{"formula": "triclinic Pb3Ti4SnW4O24", "sg": "P1, triclinic", "case": "gap: G0W0, wavelength: 532, pitch: 239, height: 266", "xc": "r²SCAN with the gap of G₀W₀@r²SCAN, with independent particles", "real part of the film's complex refractive index at 532 nm": 2.52, "k (film, λ = 532 nm)": 0.00}
{"formula": "GeSe2", "sg": "I-42d", "case": "gap: G0W0, wavelength: 532, pitch: 239, height: 266", "xc": "r²SCAN with the gap of G₀W₀@r²SCAN, with independent particles", "real part of the film's complex refractive index at 532 nm": 2.75, "k (film, λ = 532 nm)": 0.00}